DFT results

Crystal  Symmetry  Method  Result
BaYF₅  P2₁/m  r2SCAN meta-GGA  hole mass (along b) 1.6 m_e; hole mass (along [10−1]) 5.9 m_e
C₁₃H₁₀AgF₃N₄O₃S  P1̄  r2SCAN+rVV10  hole mass (at 16° from [10−1]) 34 m_e
C₁₆H₁₅N  P2₁  r2SCAN+rVV10  hole mass (along a) 2.7 m_e; hole mass (along b) 9.3 m_e
CaMn2(P2O7)2  P1  r2SCAN+U  hole mass (at 7° from the normal to the ac plane) 3.1 m_e; hole mass (at 14° from a) 8.4 m_e; hole mass (at 15° from the normal to the ab plane) 16 m_e
Sr2Fe2(PO4)3F2  P-1  r2SCAN+U  hole mass (at 12° from [011]) 9.0 m_e; hole mass (at 21° from [1−11]) 10 m_e; hole mass (at 22° from [110]) 19 m_e
Li₄TiF₇  Imm2  r2SCAN+U  hole mass (along c) 38 m_e
AgAmBr₆  C2/m  r2SCAN+rVV10  hole mass (at 8° from [101]) 1.3 m_e; hole mass (at 11° from [10−1]) 3.7 m_e; hole mass (along b) 24 m_e
C₁₈H₄₂B₂₀  P1̄  r2SCAN+rVV10  hole mass (along [011]) 1.2 m_e